DFT results

With PW6B95-D3(BJ)//ωB97X-D3(BJ), we obtain for an intermediate of the proton-transfer (protolysis) reaction NbI5 + N2H4 → Nb(NH2NH)I4 + HI in the gas phase (on the singlet surface, old H-N bond retained and new Nb-N bond formed, other reacting bonds absent) (remark: not checked against measurements) a relative enthalpy ΔH at 298 K (isolated reactants taken as zero) of -67.2 kJ/mol.
With r2SCAN-D4//ωB97X-D3(BJ), we obtain for the reactant complex (RC) for NbCl5 + (CH3)2NNH2 → Nb(CH3N(CH3)NH)Cl4 + HCl (protolysis, gas phase) (multiplicity: singlet) (remark: not checked against measurements) a relative enthalpy ΔH at 298 K (isolated reactants taken as zero) of -101.6 kJ/mol.
Calculations on the product complex of the gas-phase protolysis CoCp(CO)2 + HI → CoI(CO)2 + CpH (multiplicity: singlet) with PBE0-D3(BJ)//ωB97X-D3(BJ) (remark: not checked against measurements) yield a relative enthalpy ΔH at 298 K (isolated reactants taken as zero) of -27.3 kJ/mol.
With r2SCAN-D4//ωB97X-D3(BJ), we obtain for the reactant complex of the gas-phase protolysis TaI5 + N2H4 → Ta(NH2NH)I4 + HI (singlet) (remark: not checked against measurements) a relative enthalpy ΔH at 298 K (isolated reactants taken as zero) of -98.9 kJ/mol.
Calculations on the reactant complex of the gas-phase reaction Al(CH3CH(CH3)O)(CH3)2 + Si(OH)(NH2)3 → Al(CH3CH(CH3)O)(OSi(NH2)3)(CH3) + CH4 (singlet; second reactant: a molecular model of a silanol on nitride; surface modeled: silicon nitride) with PBE0-D3(BJ)//ωB97X-D3(BJ) (remark: not checked against measurements) yield a relative enthalpy ΔH at 298 K (isolated reactants taken as zero) of -134.8 kJ/mol.
Calculations on the reactant complex of the gas-phase ligand exchange Ru(EtCp)(dmpd) + AlH3 → RuH(EtCp) + AlH2(dmpd) (singlet; dmpd: 2,4-dimethylpentadienyl) with PW6B95-D3(BJ)//ωB97X-D3(BJ) (remark: not checked against measurements) yield a relative enthalpy ΔH at 298 K (isolated reactants taken as zero) of -91.1 kJ/mol.
With PW6B95-D3(BJ)//ωB97X-D3(BJ), we obtain for the reactant complex (RC) for Al(CH3)2Cl + (CH3)2NNH2 → Al(CH3N(CH3)NH)(CH3)2 + HCl (protolysis, gas phase) (multiplicity: singlet) (remark: not checked against measurements) a relative enthalpy ΔH at 298 K (isolated reactants taken as zero) of -127.7 kJ/mol.
With PBE0-D3(BJ)//ωB97X-D3(BJ), we obtain for the entrance-channel complex of the gas-phase ScCl3 + Zn(C2H5)2 → Sc(C2H5)Cl2 + Zn(C2H5)Cl exchange reaction (multiplicity: singlet) (remark: not checked against measurements) a relative enthalpy ΔH at 298 K (isolated reactants taken as zero) of -120.7 kJ/mol.